At the r2SCAN ΔSCF on HSE06 geometries level, a Si atom (bonded to 3 N at 1.76 to 1.86 Å and 1 Si at 2.48 Å; 1.8 Å from the defect's centre; 4.7 Å into the amorphous Si3N4 from the interface at the metal face (0001) of Al0.25Ga0.75N) at an N vacancy (charge -1; 5.3 Å into the amorphous Si3N4 from the interface at the N face (000-1) of Al0.25Ga0.75N) in a stack of Al0.25Ga0.75N capped with Si3N4 on its polar surfaces (remark: atoms' shifts narrowly missed their lab check; one small model of the interface; the frozen core made Si's shifts 12% too large in test molecules) shows a core-level shift (CLS) of Si 2p from its mean binding energy inside the pristine (defect-free) amorphous Si3N4 of -1.89 eV.
At the r2SCAN ΔSCF on r2SCAN+rVV10 geometries level, a C atom (bonded to H, 2 C and Hf; C-C 1.41 to 1.42 Å, C-Hf 2.53 Å; one of 5 alike) of intact adsorbed HfCp2Cl2 on hydroxylated (-111) face of monoclinic-phase ZrO2 bearing 4.5 bridging OH groups per square nanometer (coverage 0.75 × 10¹⁴ cm⁻²) (remark: its lab check passed, but had no case like this; partly dissociated, with a bond stretched by over 18%; at best metastable, as a reacted form is lower; a bond of the surface opens) shows a C 1s BE (vs. E_vac of the adsorbate-free surface, one-point calibration to experiment) of 289.22 eV.